Computed values

| crystal | system | functional | largest on-site spin moment [Bohr magnetons] | experimental value |
|---|---|---|---|---|
| R-phase BiFeO3 | uniaxially strained by -2% along [0001] | PBE+U | 4.119 | unstrained BiFeO3 (R3c): ordered moment 3.75 μB (for Fe) |